Simulation summary

## SiFCH3* fragmentation step giving CH3* + SiF* on a NiSi(111) slab with an Ni/Si mixed termination
harmonic transition-state theory on r²SCAN+rVV10//rev-vdW-DF2 results
remark: the same calculation in rev-vdW-DF2 missed its lab check on barriers
log10 of the forward rate constant in s⁻¹ (200 °C): 3.6
log10 of the forward rate constant in s⁻¹ (300 °C): 5.1
log10 of the forward rate constant in s⁻¹ (400 °C): 6.1
log10 of the backward rate constant in s⁻¹ (300 °C, per site at unit coverages): -2.9

## gas-phase dissociative ionization e⁻ + GeMe3(NEtMe) → GeMe3 + NEtMe⁺ (rearranged) + 2 e⁻
ωB97M-V//ωB97X-D3(BJ) results
remark: not checked against measurements
thermochemical threshold energy at 0 K: 8.38 eV

## P in place of one Ru atom 0.8 Å below the stepped Ru(10-15) surface
rev-vdW-DF2 results
height of P above the clean surface's top atoms: -0.84 Å
displacement of P from the lattice site: 0.15 Å
distance from P to the nearest Ru: 2.46 Å
Bader charge of P: -0.26 e
largest displacement of a host atom: 0.15 Å

## amorphous InGaZnO4 cooled from the melt at 270 K/ps, Ga atom (bonded to 5 O; 3.43 Å from the defect) at interstitial H (charge -1; as H on metal; nearest metals Ga at 1.7 Å, In at 2.3 Å, Ga at 2.5 Å, Ga at 2.6 Å and Zn at 3.1 Å)
LAK on r²SCAN geometries results
remark: such values missed their lab check; a learned potential made the glass; usually not the lowest form at this charge
quadrupole coupling C_Q of ⁷¹Ga: 22.9 MHz

## gaseous PdO2, name: palladium dioxide
B2GP-PLYP-D3(BJ)//ωB97X-D3(BJ) results
remark: a ground state's spin is unsure
electronic energy of the quintet relative to the triplet: 0.02 eV

## monoclinic hafnia, carbon at the oxygen position next to an interstitial hydrogen atom, oxygen site having 3 hafnium neighbours, mean distance 2.08 Å, excess of spin-up over spin-down worth 0 μB at charge +3 and 1 μB at charge +2, charge +3 relaxed to a metastable form
DD-r²SCAN results
remark: it has rearranged away from the named sites; one charge is never the lowest (negative U); such values missed their lab check
relaxation energy (charge +3, from the geometry of charge +2): 2.15 eV

## NiCl2(10-14), reaction Ni(N2H4)2* + 2 Cl* → Ni vacancy + NiCl2(N2H4)2(g) at a top Ni atom (originally bonded to 5 Cl), 1.44 nm² cell
HSE06-D3(BJ)//r²SCAN+rVV10 results
remark: not checked against measurements; another spin state is close in energy
desorption energy of the etch product: 3.73 eV

## bare TiN(100), reaction MoOCl4 → MoOCl3* + Cl* at a full inhibitor layer of pyridine (bound by pyridine → C5H4N* + ½ H2; 4.5 per nm²), 1.78 nm² cell, gas at 10 Pa
transition-state theory on r²SCAN+rVV10 results
remark: not checked against measurements; each molecule is taken to wait as the bound ion; its electronic state is in doubt; the adsorbed precursor is ionized, so this holds only at about one per cell; with estimated vibrations
Arrhenius activation energy of the reaction from the adsorbed state (400 °C): 0.86 eV
log10 of the prefactor of the reaction from the adsorbed state in s⁻¹ (400 °C): 10.9
log10 of the rate constant of the reaction from the adsorbed state in s⁻¹ (400 °C): 4.4
log10 of the forward rate per site in s⁻¹, ignoring the reverse reaction (400 °C): 3.9